First-principles data

We ran harmonic transition-state theory on r2SCAN+rVV10//rev-vdW-DF2 on the loss of one H atom from adsorbed CF₃CHO to the Ir(111) surface, leaving CF₃CO* and H*, at an iodine precoverage of 2.9 atoms per nm² (cell cross-section 1.03 nm^2) (remark: the same calculation in rev-vdW-DF2 missed its lab check on clean surfaces' barriers; only an estimate, as no saddle converged) and found that its log10 of the rate constant of the forward reaction in s⁻¹ at 200 °C is 13.0, its log10 of the rate constant of the forward reaction in s⁻¹ at 300 °C is 13.1, its log10 of the rate constant of the forward reaction in s⁻¹ at 400 °C is 13.1 and its 300 °C reverse rate constant per site at unit coverages, log10(k/s⁻¹) is 6.9.